{"formula": "tantalum pentoxide (Ta2O5)", "sg": "No. 59", "xc": "r2SCAN meta-GGA", "one-dimensional rms displacement of Ta atoms at 298 K [Å]": 0.058, "one-dimensional rms displacement of O atoms at 298 K [Å]": 0.090}
{"formula": "Ba2PtZrO6", "sg": "Fm-3m", "case": "Ba on Pt's site", "xc": "r2SCAN with HSE06 band edges", "remark": "further charges may be stable", "classical electron capture barrier for charge state -1 [eV]": 0.32}
{"formula": "SrLaAu3", "sg": "No. 63", "xc": "r2SCAN meta-GGA", "lanthanum electric field gradient (EFG) asymmetry parameter": 0.77}
{"formula": "CaLaIrO6", "sg": "No. 163", "xc": "r2SCAN meta-GGA", "magnetic transition temperature (MFA) [K]": 108, "Weiss constant θ [K]": 107}